1. c-CH₂CH₂CH₂CH₂CH on IrAl(110) with mixed Al/Ir termination: rev-vdW-DF2 closest C(ads)–Ir(surf) contact 2.17 Å, longest carbon-carbon bond length in the adsorbate 1.56 Å